the orthorhombic SrZrO3(010)/PbS(100) interface was studied in r2SCAN+rVV10 with HSE06 band edges (remark: this method missed its lab check), where its conduction offset (film less substrate) equals 2.02 eV.
Fm-3m PbSe(111) on R-3c Fe2O3(0001) was studied in r2SCAN+rVV10 with HSE06 band edges (remark: this method missed its lab check), where its conduction offset (film less substrate) equals -0.71 eV.
Within r2SCAN+rVV10 with HSE06 band edges, the Bi2O2Se(103)/AgSbF6(110) interface is found to have a conduction offset (film less substrate) of -0.82 eV.
Within r2SCAN+rVV10 with dielectric-dependent hybrid r2SCAN band edges, the ZnSiAs2(100)/GaP(100) interface, fit 2 (remark: not checked against measurements) is found to have a conduction offset (film less substrate) of -0.13 eV.
Within r2SCAN+rVV10 with HSE06 band edges, the Si2N2O(110)/Bi2O3(010) interface (remark: this method missed its lab check) is found to have a conduction offset (film less substrate) of 2.72 eV.
Within r2SCAN+rVV10 with HSE06 band edges, R-3m Bi2GeTe4(0001) on Pnma SrV2O6(100) (remark: this method missed its lab check) is found to have a conduction offset (film less substrate) of -0.52 eV.
the SiGe(110)/BiI3(01-12) interface was studied in r2SCAN+rVV10 with HSE06 band edges (remark: this method missed its lab check), where its conduction offset (film less substrate) equals 0.64 eV.
Pca21 ZrO2(100) on R-3m GeSb2Te4(0001) was studied in r2SCAN+rVV10 with HSE06 band edges (remark: this method missed its lab check), where its conduction offset (film less substrate) equals 2.20 eV.
the PbTe(110)/KMgH3(110) interface was studied in r2SCAN+rVV10 with HSE06 band edges (remark: this method missed its lab check), where its conduction offset (film less substrate) equals -1.57 eV.
Within r2SCAN+rVV10 with HSE06 band edges, the MgTi2O5(001)/PbS(111) interface (remark: this method missed its lab check) is found to have a conduction offset (film less substrate) of 1.52 eV.
the Bi4Si3O12(110)/SiC(110) [F-43m] interface was studied in r2SCAN+rVV10 with HSE06 band edges (remark: this method missed its lab check), where its conduction offset (film less substrate) equals 0.33 eV.
the ZrSiO4(110)/TlI(010) interface was studied in r2SCAN+rVV10 with HSE06 band edges (remark: this method missed its lab check), where its conduction offset (film less substrate) equals 0.86 eV.
the BiI3(01-12)/hexagonal CdSe(10-10) interface was studied in r2SCAN+rVV10 with HSE06 band edges (remark: this method missed its lab check), where its conduction offset (film less substrate) equals 0.03 eV.
Within r2SCAN+rVV10 with HSE06 band edges, the PbS(100)/cubic CdSe(110) interface (remark: this method missed its lab check) is found to have a conduction offset (film less substrate) of -0.42 eV.
Within r2SCAN+rVV10 with HSE06 band edges, the Ag2SiO3(011)/PbSe(110) interface (remark: this method missed its lab check) is found to have a conduction offset (film less substrate) of 0.47 eV.
Within r2SCAN+rVV10 with HSE06 band edges, the PbClF(001)/orthorhombic SrZrO3(010) interface (remark: this method missed its lab check) is found to have a conduction offset (film less substrate) of -2.34 eV.
Within r2SCAN+rVV10 with HSE06 band edges, the CeO2(111)/Bi2Te2Se(0001) interface (remark: this method missed its lab check) is found to have a conduction offset (film less substrate) of 1.28 eV.
the BaCeO3(010)/PbSe(100) interface was studied in r2SCAN+rVV10 with HSE06 band edges (remark: this method missed its lab check), where its conduction offset (film less substrate) equals 1.55 eV.
Within r2SCAN+rVV10 with HSE06 band edges, the Bi4Ge3O12(110)/cubic LaAlO3(110) interface (remark: this method missed its lab check) is found to have a conduction offset (film less substrate) of -1.11 eV.
the MgSb2O6(100)/PbSe(100) interface was studied in r2SCAN+rVV10 with HSE06 band edges (remark: this method missed its lab check), where its conduction offset (film less substrate) equals -0.27 eV.
the BAs(110)/BiInO3(010) interface was studied in r2SCAN+rVV10 with HSE06 band edges (remark: this method missed its lab check), where its conduction offset (film less substrate) equals 0.22 eV.
Within r2SCAN+rVV10 with HSE06 band edges, the Pb2ZrTiO6(110) [perovskite (100)]/AgAlS2(101) interface (remark: this method missed its lab check) is found to have a conduction offset (film less substrate) of -1.23 eV.
Within r2SCAN+rVV10 with HSE06 band edges, the Mg2V2O7(001)/PbS(110) interface (remark: this method missed its lab check) is found to have a conduction offset (film less substrate) of 0.32 eV.
the BAs(111)B/BeS(111)A interface, fit 4 was studied in r2SCAN+rVV10 with HSE06 band edges (remark: not checked against measurements), where its conduction offset (film less substrate) equals -0.41 eV.
the Sm2O2Te(103)/Bi2O2Se(103) interface was studied in r2SCAN+rVV10 with HSE06 band edges (remark: 4f levels left out), where its conduction offset (film less substrate) equals 1.97 eV.
Within r2SCAN+rVV10 with HSE06 band edges, I-42m Cu2HgSiTe4(110) on Pna21 BiInO3(010) (remark: this method missed its lab check) is found to have a conduction offset (film less substrate) of -1.59 eV.
the Pb2ZrTiO6(110) [perovskite (100)]/Cu2ZnSnSe4(100) interface was studied in r2SCAN+rVV10 with HSE06 band edges (remark: this method missed its lab check), where its conduction offset (film less substrate) equals 2.09 eV.
the AgCu2PS4(010)/BaH2(100) interface was studied in r2SCAN+rVV10 with HSE06 band edges (remark: this method missed its lab check), where its conduction offset (film less substrate) equals -0.57 eV.
the V2O5(001)/TlBiS2(0001) interface was studied in r2SCAN+rVV10 with HSE06 band edges (remark: this method missed its lab check), where its conduction offset (film less substrate) equals -0.15 eV.
the SrO2(001)/PbSe(100) interface was studied in r2SCAN+rVV10 with HSE06 band edges (remark: this method missed its lab check), where its conduction offset (film less substrate) equals 2.90 eV.
Within r2SCAN+rVV10 with HSE06 band edges, the Pb2ZrTiO6(110) [perovskite (100)]/SrMg2Sb2(0001) interface (remark: this method missed its lab check) is found to have a conduction offset (film less substrate) of -0.93 eV.
the PbSe(100)/BP(110) interface was studied in r2SCAN+rVV10 with HSE06 band edges (remark: this method missed its lab check), where its conduction offset (film less substrate) equals -1.44 eV.